{"formula": "InGaZnO4 in a low-density amorphous state at 5.24 g/cm³", "case": "H atom (neighbours Zn at 1.61 Å (which has 3 O), Zn at 1.72 Å (3 O); nearest O at 2.63 and 2.67 Å) at interstitial H (charge -1; as H on metal; nearest metals Zn at 1.6 Å, Zn at 1.7 Å, Ga at 3.0 Å, In at 3.1 Å and Zn at 3.1 Å)", "xc": "HSE06 on r2SCAN geometries", "remark": "such values missed their lab check, which had only other elements; a learned potential made the glass; usually not the lowest form at this charge; includes a lasting rearrangement of the glass", "quadrupole coupling C_Q of ²H [MHz]": 0.061, "field-gradient asymmetry η": 0.56}
{"formula": "α-cristobalite SiO2 (101) with silanol number αOH = 4.9 nm⁻² (single silanols)", "case": "O atom (in a molecule with no bond to the surface; bonded to C; accepting 2 H bonds from O) of intact adsorbed butanal, coverage 0.61 per nm²", "xc": "r2SCAN+rVV10", "remark": "at best metastable, as a reacted form is lower", "bond length O-C [Å]": 1.22, "shortest hydrogen-bond length from H to its acceptor (accepted from O) [Å]": 1.72, "height above the adsorbate-free surface's top heavy atom [Å]": 1.2}